{"compound": "amorphous Al2O3 with 7.2 OH per nm²", "system": "reaction OH* + Hacac → acac* + H2O (Hacac = acetylacetone (enol)), 1.11 nm² cell", "method": "r2SCAN+rVV10", "remark": "one patch of a glass that a learned potential made; the slab has a lower form", "transition-state Bader charge of the reacting Al atom [e]": 2.59, "transition-state Bader charge of the reacting H atom [e]": 0.67}